Simulation summary

attack of aqueous OH⁻, accompanied by N(CH₃)₄⁺, that breaks the Ge–Ge bond of the Ge cluster model GeH(GeH₃)₂-GeH₃, adduct-free direct pathway, 1 M etchant as a preformed complex, 3 added explicit waters
functional: PBE0-D3(BJ)/SMD//B3LYP-D4
remark: this method missed its lab check; the change with temperature is unreliable; ωB97M-V's barriers for Ge and SiGe are far above those from measured etch rates
per-bond log10 TST rate (rate in s⁻¹) for 1 M preassociated etchant at T = 80 °C: -3.6

aqueous oxidation of the Si-Si bond of Si(NH2)3-SiH3 (a cluster model of silicon-rich nitride) by peracetic acid, with 3 extra water molecules treated explicitly, 1 mol L⁻¹ etchant, oxidation via a multistep mechanism
functional: ωB97M-V/SMD//B3LYP-D4
remark: this method missed its lab check
overall free-energy barrier ΔG‡ (25 °C, largest climb from the reactants or any earlier minimum): 35.8 kJ mol⁻¹
log10 of the pseudo-first-order Eyring rate constant per bond in s⁻¹ at 25 °C and 1 mol/L etchant: 6.5
log_10 of the per-bond second-order Eyring rate constant (M⁻¹ s⁻¹) at 25 °C in the dilute limit: 6.5

amorphous In-Ga-Zn-O (In:Ga:Zn = 1:3:6), Zn atom (with a share of the trapped electrons; neighbours O at 2.01, 2.04 and 2.08 Å; nearest metal Zn at 2.66 Å; 1.73 Å from the defect) at an O vacancy (charge 0; the missing O was bonded to 1 Ga and 3 Zn; nearest metals Zn at 1.7 Å, Zn at 1.7 Å, Zn at 1.9 Å, Ga at 2.1 Å and Ga at 3.3 Å)
functional: HSE06 on r2SCAN geometries
remark: such values missed their lab check; a learned potential made the glass
⁶⁷Zn quadrupole coupling constant (C_Q): 12.8 MHz
EFG asymmetry parameter η: 0.40

beta-Si3N4 [P63/m], Si on N's site next to interstitial H, on the N site with 3 Si neighbours at a mean 1.73 Å, net spin 0 μB at charge +2 and 1 μB at charge +1, in a metastable form at charge +1
functional: DD-r2SCAN
remark: one charge is never the lowest (negative U); the pair isn't bound at some charges; such barriers missed their lab check, and real ones can be far lower
nonradiative electron capture barrier in the Marcus approximation, charge state +2 before capture: 0.86 eV
classical h⁺ capture barrier (CCD curve crossing, q_initial = +1): 1.05 eV
Marcus barrier for hole capture in charge state +1: 0.82 eV

wurtzite GaN [P63mc], O on N's site next to a vacancy of Ga, net spin 1 μB at charge -1 and 0 μB at charge -2
functional: HISS
mass-weighted lattice relaxation ΔQ between the -1 and -2 charge states: 1.74 amu^½ Å
largest atom displacement on changing charge state, -1/-2: 0.11 Å

atomic I coadsorbed with Cp on Rh(111) (Cp preadsorbed at 1.9 per nm²), A = 1.57 nm²
functional: optB88-vdW//rev-vdW-DF2
remark: the same calculation in rev-vdW-DF2 missed its lab check on clean surfaces
adsorption energy E_ads (negative = bound): -3.28 eV

the reaction Al(N(CH3)2)2(MeCp)* → Al(N(CH3)2)2* + (MeCp)* on Al-terminated D023-ZrAl3(110)
functional: optB88-vdW//rev-vdW-DF2
remark: the same calculation in rev-vdW-DF2 missed its lab check
intrinsic activation energy of the surface step, from the adsorbed reactant: 0.50 eV
Ea,app (from the gas-phase reactant): -2.62 eV

substrate-free ZrO₂ film with a thickness of 7 cation layers, cut parallel to the (101) plane of the polar Pca21 crystal, uncapped clean surfaces, c-axis polar
functional: r2SCAN+rVV10
remark: not checked against measurements; it may have no barrier to the lower form; only metastable
vertical distance from cation layer 1 to cation layer 2, counted from the surface with positive bound charge: 1.823 Å
vertical distance from cation layer 2 to cation layer 3, counted from the surface with positive bound charge: 1.778 Å